Formula & Space group & Functional & Density [g/cc] & Energy above the convex hull of competing phases [meV/atom] & Density of states at the Fermi level [per eV per atom] \\
\hline
layered perovskite Sr$_{2}$MoO$_{4}$ & I4/mmm & GGA-PBEsol & 5.78 & 5 & 0.34 \\